DFT results

r²SCAN predicts that KCO₃ in P1̄, no. 2 (remark: with a line 82% as strong at 718 cm⁻¹) has a position of the strongest Raman peak between 700 and 1400 cm⁻¹ of 823 cm-1.
r2SCAN with independent particles and HSE06's gap gives karrooite (Ti₂MgO₅) in Cmcm, no. 63 an IPA optical dielectric constant of 4.37, an Abbe number of 24.7, a variation of the optical absorption onset with polarisation of 0.40 eV and an optical absorption coefficient α at 589 nm of 0.00 per μm.
r2SCAN with spin-orbit coupling predicts that SnHg₂Se₄ in I4̄, no. 82 has a r2SCAN spin splitting at the conduction band minimum of 0.000 meV, a VBM spin splitting (r2SCAN) of 0.000 meV, a r²SCAN valence-band split-off gap Δ_so of 0.294 eV, a Rashba parameter at the conduction band minimum (r2SCAN) of 0.01 eV Å and a r2SCAN Rashba coefficient α_R at the valence band maximum of 0.09 eV Å.
PBE predicts that GaPdO₂ in R3̄m, no. 166 has an enthalpy of formation of -1.2 eV atom⁻¹.
PBEsol predicts that La₄AsP₃ in Pm3̄m, no. 221 (temperature: 300) has an intrinsic Seebeck coefficient S at 300 K (consensus of both scattering models) of -28 uV/K.
HSE06 predicts that Mg6SbPN2 in Imm2 has a calculated min. direct gap of 2.00 eV and a calculated band gap including spin-orbit coupling of 1.92 eV.
r2SCAN+rVV10 predicts that SnSO₄Br₂ in P1̄, no. 2 has a ρ of 3.71 g/cm3 and a cohesion energy of 3.88 eV atom⁻¹.
r²SCAN predicts that CaZnNBr in Cmcm has a calculated min. direct gap of 2.73 eV.
r²SCAN predicts that Sc3Ru3SiAs2 in P-62m has a volume per atom of 16 Å³ per atom.
r2SCAN+rVV10 with independent particles and HSE06's gap, at long wavelengths gives Li₂SeCl₆ in P1, no. 1 (gap: HSE06, wavelength: 589, thickness: 500) a long-wavelength refractive index (IPA) of 2.15 and a Δn(ω→0) in the IPA of 0.037.
r2SCAN+rVV10 predicts that ZnSr₂H₆ in Fm3̄m, no. 225 has a ρ of 3.93 g/cm3, a formation energy with respect to competing phases of 63 meV/atom and a cohesion energy of 2.63 eV atom⁻¹.
r²SCAN predicts that Cs4MoO5 in I4 has an optical dielectric constant of 3.26, a frequency of the lowest Γ-point optical mode of -59 cm-1 and a maximum phonon frequency ω_max at Γ (with NAC) of 819 cm-1.
r²SCAN gives Sc2MgGaC in P4/mmm a magnetic moment per atom of 0.0 μ_B/atom.
r2SCAN+rVV10 gives Sr3OI3Cl in P-1 (temperature: 300) a r2SCAN Boltzmann-transport lattice thermal conductivity κ_l along the best-conducting direction at 300 K of 0.60 W/mK, an isotope-pure κ_ph at T = 300 K, averaged over directions (BTE, r2SCAN) of 0.51 W/mK, a four-phonon (4ph) share of scattering among the phonons responsible for heat transport at 300 K from the Peierls–Boltzmann equation in r2SCAN of 17 % and a phonon mean-free-path at a normalised accumulated thermal conductivity of 0.5 at 300 K (Peierls–Boltzmann equation, r²SCAN) of 5.2 nm.
r2SCAN+rVV10, from the optical spectrum gives BeAs in F4̄3m, no. 216 a Drude plasma energy ħω_p of 7.29 eV.
HSE06 gives TiSiS₄ in C2/m, no. 12 a calculated min. direct gap of 1.64 eV.